Computed values

gas-phase dissociative electron attachment e⁻ + HfPhCl3 → HfCl3⁻ + Ph / PBE0-D3(BJ)//ωB97X-D3(BJ) (remark: not checked against measurements) / thermodynamic threshold (T = 0 K) 2.56 eV
aqueous cleavage of the Ge-F bond of [GeF5-F]²⁻ by water (helped by HF), dissociative mechanism, 3 additional explicit waters, etchant concentration 1 mol/L / ωB97M-V/C-PCM//B3LYP-D4 (remark: this method missed its lab check; the change with temperature is unreliable; continuum solvation is poor at so high a charge) / log10 of the Eyring rate constant per bond (s⁻¹) at 80 °C and 1 M etchant -1.6
slab model of the orthorhombic Pca21 HfO2 (001) surface (free-standing, 2 cation layers), uncapped film with its in-plane lattice relaxed, polar direction c, areas of the unrelaxed cut, sides named by that cut's polarization / PBEsol on r2SCAN+rVV10 geometries (remark: not checked against measurements) / bulk energy difference ΔE, parent phase minus monoclinic (P21/c) phase 60.0 meV per cation
clean W(110), reaction HfCl4 → HfCl3* + Cl* at a full inhibitor layer of thiophene (bound by thiophene → C4H4S*; 2.7 per nm²), at a gas pressure of 10 Pa, in a 1.48 nm² simulation cell / transition-state theory on r2SCAN+rVV10 (remark: not checked against measurements; from a constrained structure, not a true saddle; the product can fall back, so it assumes a further step that takes 1 s; with estimated vibrations) / log10(net TOF / s⁻¹) at 150 °C, without competing reactions -7.0 / log10(net TOF / s⁻¹) at 250 °C, without competing reactions -8.3 / log10(net TOF / s⁻¹) at 350 °C, without competing reactions -9.2
CH3CH2CH2CH3 adsorbed on Al-terminated Al3Ti(110) / detailed balance with unit sticking on rev-vdW-DF2 (remark: this method missed its lab check on binding energies) / log10(k_des/s⁻¹) at 200 °C 12.2 / log10(k_des/s⁻¹) at 300 °C 12.6 / log10(k_des/s⁻¹) at 400 °C 13.0
diamond cubic Si (Fd-3m), monovacancy, most stable geometry for each charge state / DD-r2SCAN (remark: the spin is unsure) / defect relaxation volume for q = 0 -21.1 Å3 / lowest (most negative or least positive) strain derivative of the formation energy among defect orientations, (001) biaxial tension, q = 0 46 meV/% / maximum dE_f/dε over defect orientations for biaxial tensile strain in the (001) plane, charge state 0 402 meV/% / dE_f/dε for uniaxial stress ∥ [110] (ε > 0 in tension, q = 0, min. over orientations) 22 meV/% / dE_f/dε for uniaxial stress ∥ [110] (ε > 0 in tension, q = 0, max. over orientations) 188 meV/%
the gas-phase dissociation SiH3O⁺ (rearranged) → SiH3 + O⁺, parent molecule: siloxy radical / ωB97M-V//ωB97X-D3(BJ) (remark: not checked against measurements; unsure, as CCSD(T) disagrees) / ΔE_diss(0 K) 12.31 eV
shorted capacitor of (0001)-oriented wurtzite-type Al0.67Sc0.33N with (001)-oriented, RuO2-terminated SrRuO3 electrodes, 8 cation planes thick, ordered alloy with zigzag chains of the rarer cation, cubic perovskite SrRuO3 strained to fit the film, single domain, at the interface that the polarization points toward / r2SCAN+rVV10 (remark: not checked against measurements; the electrode is strained by up to 6.2%; an electrode reconstructed; an interface reacted) / area-normalised count of contacts from film scandium to electrode oxygen 6.0 per nm² / shortest distance from a film scandium atom to an electrode oxygen atom 2.00 Å / average Sc–O contact length (Sc in the film, O in the electrode) 2.03 Å / area-normalised count of contacts from film aluminum to electrode ruthenium 10.9 per nm² / shortest distance from a film aluminum atom to an electrode ruthenium atom 2.44 Å / average Al–Ru contact length (Al in the film, Ru in the electrode) 2.74 Å
gas-phase electron-impact dissociative ionization e + InCl3(OH2) → InCl3⁺ + H2O + 2e / CCSD(T)//ωB97X-D3(BJ) (remark: not checked against measurements) / thermodynamic threshold (T = 0 K) 11.91 eV
Sc-substituted wurtzite AlN (37.5% cation-site substitution), zero stress, single Al30Sc18N48 SQS, monodomain state / HSE06 / piezoelectric charge constant d33 27.9 pm/V / piezoelectric charge constant d31 -10.0 pm/V / piezoelectric charge constant d15 -2.2 pm/V / piezoelectric strain coefficient d33,f of a laterally clamped film, along c 13.57 pm/V
an isolated pair of neutral Y and Ru atoms, lowest electronic state found, spin-unrestricted / scalar-relativistic r2SCAN / net unpaired electron count at an internuclear distance of 1.4 Å 1 / net unpaired electron count at an internuclear distance of 1.5 Å 1 / net unpaired electron count at an internuclear distance of 1.6 Å 1 / net unpaired electron count at an internuclear distance of 1.8 Å 1 / net unpaired electron count at an internuclear distance of 2 Å 1
pair of bare W(110) and, as its reference, amorphous SiO2 with 4.1 OH/nm², initial uptake of (cyclopentadienyl)trimethoxohafnium after the inhibitor bis(dimethylamino)dimethylsilane (100 Pa; a full layer wherever it stays), precursor pressure of 10 Pa / transition-state theory on optB88-vdW//r2SCAN+rVV10 (no better than guessing on published processes) (remark: r2SCAN+rVV10 missed its lab check on sticking probabilities; first steps on ideal surfaces, not a film's selectivity; one patch of a glass that a learned potential made; the slab has a lower form; this approach missed its lab check on selectivity; uptake on SiO2 is rough; uptake on W(110) is rough) / log10 uptake rate on W(110) minus log10 uptake rate on SiO2 at 150 °C -10.6 / log10 uptake rate on W(110) minus log10 uptake rate on SiO2 at 250 °C -8.8 / log10 uptake rate on W(110) minus log10 uptake rate on SiO2 at 350 °C -7.6
aqueous reaction HF + H16GeSi9 (SMILES [SiH2]1[SiH]2[SiH2][SiH]3[SiH2][SiH]1[SiH2][SiH]([SiH2]2)[GeH2]3) → H17FGeSi9 (SMILES [F][GeH2][SiH]1[SiH2][SiH]2[SiH2][SiH2][SiH2][SiH]([SiH2]2)[SiH2]1), undissociated solutes at 1 mol L⁻¹ in pure water, no explicit solvent molecules / LC-ωPBE-D3(BJ)/SMD//B3LYP-D4 (remark: checked against only a few measurements; the continuum hydrates HF too weakly) / change in Gibbs energy on reaction at 25 °C 22.0 kJ mol⁻¹
wurtzite ZnO, indium atom occupying a zinc lattice site next to the zinc vacancy, minimum-energy geometry along the jump path / r²SCAN (remark: a rival form or path lies close; not checked against measurements) / relaxation volume for q = -1, EF at the VBM 3.2 Å3 / relaxation volume in charge state -1 with the Fermi level at the conduction band minimum 1.5 Å3
isolated Mg⁰–In⁰ atom pair, lowest-energy state found, zero impact parameter, as a function of c.m. collision energy / scalar-relativistic PBE0 (remark: not checked against measurements) / distance of closest approach at 1 eV 2.224 Å / distance of closest approach at 3 eV 1.979 Å / distance of closest approach at 10 eV 1.617 Å / distance of closest approach at 30 eV 1.298 Å / distance of closest approach at 100 eV 1.008 Å / distance of closest approach at 300 eV 0.764 Å
gas-phase reaction TiH(NMe2)3 → TiH(NMe2)2 + NMe2 / a collision-limit estimate on CCSD(T)//PBE0-D3(BJ) (remark: not checked against measurements) / log10 of the upper limit to the high-pressure-limit rate constant (s⁻¹) at 200 °C -20.0 / log10 of the upper limit to the high-pressure-limit rate constant (s⁻¹) at 300 °C -13.0 / log10 of the upper limit to the high-pressure-limit rate constant (s⁻¹) at 400 °C -8.1
slab model of the orthorhombic Pca21 Hf0.5Zr0.5O2 (101) surface (free-standing, 8 cation layers), polar axis c, Hf and Zr in alternate planes, at -3% biaxial strain, bare, faces named by its polarization as cut / one-shot HSE06 on r2SCAN+rVV10 orbitals and geometries (remark: not checked against measurements; the film left that phase as it relaxed, and what it became depends on the search; the k-mesh can miss a band edge) / ionization energy at the positive polar face 6.88 eV / ionization potential (IP) of the negative polar face 7.06 eV / EA of the positively polarized surface 2.20 eV / EA (negative polar face) 2.38 eV / theoretical electronic band gap (counting any surface states) 4.68 eV
gas-phase dissociative ionization e⁻ + Sn(OH)(acac) → Sn(OH) + acac⁺ (rearranged) + 2 e⁻, acac: acetylacetonato / ωB97M-V//ωB97X-D3(BJ) (remark: not checked against measurements) / thermodynamic threshold (T = 0 K) 12.20 eV
wurtzite GaN with In on 8.33% of the cation sites, (0001) film at +1% biaxial strain, one quasi-random Ga44In4N48 cell / r2SCAN+rVV10 / effective coordination number (ECN) of Ga 4.0 / mean bond distance of Ga to its bonded neighbours 1.958 Å / effective coordination number (ECN) of In 4.0 / mean bond distance of In to its bonded neighbours 2.124 Å / effective coordination number (ECN) of N 3.9 / mean bond distance of N to its bonded neighbours 1.966 Å
low-density non-crystalline InGaZnO4 (mass density 5.24 g/cm³), O atom (neighbours Ga at 1.85 Å (which has 3 O), Ga at 1.91 Å (4 O), In at 2.40 Å (5 O); 2.74 Å from the defect) at an O vacancy holding one H (charge 0; as H on metal; the missing O was bonded to 2 Ga and 1 Zn; nearest metals Ga at 1.7 Å, Ga at 1.8 Å, Zn at 3.1 Å, Zn at 3.4 Å and In at 3.8 Å) / r²SCAN (remark: a learned potential made the glass; this form is never the stable one in HSE06) / integrated s spin density within the atom's PAW sphere 0.006 electrons / p spin population ρp inside the atom's PAW sphere 0.066 electrons
CuAl2 (I4/mcm), N trapped at a vacancy of Al, N next to 4 Al / r2SCAN+rVV10 on rescaled r2SCAN geometries (remark: not checked against measurements) / binding energy of interstitial nitrogen to the vacancy excluding ZPE (positive for attraction) 0.24 eV / vacancy trap binding energy for the nitrogen interstitial (attraction positive, r2SCAN ZPVE included) 0.24 eV
gas-phase dissociation BCl3(py) → BCl3 + pyridine, py: pyridine / r2SCAN-D4//ωB97X-D3(BJ) (remark: not checked against measurements) / bond dissociation energy at 0 K 1.11 eV
(0001) surface of β-Si3N4 terminated by NH2 (6.0 nm⁻²) and NH (6.0 nm⁻²), etch step (*N)2ZrF2 + H2O(g) → (*N)ZrF2(OH) + *NH (H2O breaking the Zr-N back bond; once the site has reacted with 1 HF; Zr in place of the reacting Si atom; the site also has a dative bond to *NH; the site also has a dative bond to *NH2), cell area 1.50 nm² / RPBE//r2SCAN+rVV10 (remark: not checked against measurements; other bonds change too) / energy change on forming the product from the separated reactants at the most favourable site identified -0.63 eV
Al-substituted Mo3Si(110) (Si-terminated, one Si → Al, site depth 3.2 Å) / RPBE on rescaled rev-vdW-DF2 geometries (remark: the same calculation in rev-vdW-DF2 missed its lab check on pure metals) / energy to replace one silicon atom with aluminum using the elemental solids as reservoirs 0.24 eV
α-cristobalite SiO2(101) with 4.9 single silanols per nm², O atom (in Cl2H2MoO2; bonded to H and Mo; one of 2 alike) of the adsorbed product of the step O-MoCl3(OH)* + H2O → O-MoCl2(OH)2* + HCl (earlier: MoCl5 binds at O-H and loses Cl as HCl, then H2O replaces the grafted group's Cl with OH, releasing HCl), coverage 0.61 per nm² / HSE06 ΔSCF on r2SCAN+rVV10 geometries (remark: its lab check passed, but had no case like this; the product may have lower forms) / O 1s binding energy (referenced to the vacuum level of the adsorbate-free surface, calibrated to one measured line) 537.73 eV / O 1s core-level shift with respect to the substrate line -0.22 eV
the aqueous cleavage of the Si-Si bond of SiH(SiH3)(OH)-SiH3 (a cluster model of silicon) by acid hydrolysis with H3O⁺, 3 further explicit waters, etchant at 1 mol/L, associative path / r2SCAN-D4/SMD//B3LYP-D4 (remark: this method missed its lab check; probably too high, as the hydronium must stay beside the bond) / activation free energy at 25 °C (largest rise from the reactants or any earlier minimum) 149.3 kJ mol⁻¹ / log10 of the Eyring rate constant per bond (s⁻¹) at 25 °C and 1 M etchant -13.4
gaseous Ru(CO)3 / PBE0-D3(BJ) / total dipole moment 2.65 D / HOMO level -6.51 eV / theoretical E_LUMO − E_HOMO 3.43 eV / vibrational zero-point energy 64.8 kJ mol⁻¹ / molar entropy under standard conditions of pressure, 298 K 365 J/(mol K) / harmonic wavenumber of the most intense infrared absorption 2071 cm-1
Si3N4 on Si(111), model's 50 Si atoms bonded to four N in the amorphous Si3N4 in a stack / PBEsol on HSE06 geometries (remark: atoms' shifts narrowly missed their lab check; one small model of the interface; the frozen core made Si's shifts 12% too large in test molecules; includes this model's interface dipole) / average Si 2p binding-energy shift in the initial-state approximation, referenced to the mean of the interior Si atoms 1.02 eV / lowest initial-state Si 2p BE shift with respect to the average line position in the Si interior -0.07 eV / maximum initial-state Si 2p CLS with respect to the Si-interior average 1.76 eV
amorphous In-Ga-Zn oxide (In:Ga:Zn = 1:1:2), O atom (neighbours Ga at 1.85 Å (which has 4 O), Ga at 1.86 Å (3 O), In at 2.13 Å (6 O); 2.84 Å from the defect) at an O vacancy (charge +1; the missing O was bonded to 1 Ga and 3 Zn; nearest metals Ga at 1.6 Å, Zn at 2.0 Å, Zn at 2.1 Å, Zn at 2.3 Å and Zn at 3.3 Å) / HSE06 on r2SCAN geometries (remark: a learned potential made the glass; this form is never the stable one in HSE06) / integrated s spin density within the atom's PAW sphere 0.004 electrons / p spin population ρp inside the atom's PAW sphere 0.047 electrons
fluorite CaF2, titanium interstitial / G₀W₀@r2SCAN + r2SCAN relaxation energies (remark: a lower state may be missing; the guest may have taken a host atom's site; less sure for a partly filled d or f shell; an unsure finite-size correction; the host's gap may be too narrow; not converged with the cell's size; not checked against measurements) / (4+/3+) thermodynamic transition level above the valence band edge 3.84 eV
Ga in place of one Si atom 4.9 Å below the Ni/Si-terminated NiSi(111) surface, axes b < a < c / r2SCAN+rVV10 on rescaled rev-vdW-DF2 geometries (remark: the same calculation in rev-vdW-DF2 missed its lab check on pure metals) / reaction energy of Ga-for-Si substitution by GaH3 gas, with 3/2 H2(g) and solid Si as by-products -1.32 eV
short-circuited SrIrO3/KNbO3/SrIrO3 (001) capacitor with a tetragonal P4mm film and SrO-terminated electrodes, 17 cation planes thick, ending in NbO2, cubic perovskite SrIrO3 strained to fit the film, abrupt single-domain model, at the interface that the polarization points away from / r2SCAN+rVV10 (remark: not checked against measurements) / out-of-plane separation Δz between the film's outermost cations and the electrode's terminating plane 2.07 Å / buckling of the first electrode layer 0.14 Å / Bader charge summed over the near half of the electrode, per interface area 0.03 e/nm² / Bader atomic charge averaged over the film's outermost O atoms -1.29 e / maximum height of the film's O atoms above its outermost cation plane 0.12 Å